{"compound": "tetragonal (P42/nmc) Hf0.5Zr0.5O2 with uncompensated vacancies on 3.12% of the O sites", "system": "clamped to the polar phase's (001) plane at -2% biaxial strain, in its own lowest orientation, one quasi-random Hf16Zr16O62 cell", "method": "r2SCAN+rVV10", "ECN of Hf": 6.5, "average first-shell bond length of Hf [Å]": 2.130, "ECN of Zr": 6.4, "average first-shell bond length of Zr [Å]": 2.153, "ECN of O": 3.3, "average first-shell bond length of O [Å]": 2.140}
{"compound": "perovskite SrZrO3 with 2 Hf for Zr in 8 formula units", "system": "one quasi-random cell, stress-free, space group P21/m", "method": "r2SCAN+rVV10", "remark": "not checked against measurements", "ECoN(Hf)": 6, "maximum deviation of hafnium from its ideal crystallographic position [Å]": 0.00, "average bond length dav of Zr [Å]": 2.096, "shortest Zr bond length [Å]": 2.091, "ECoN(Zr)": 6, "maximum deviation of zirconium from its ideal crystallographic position [Å]": 0.00}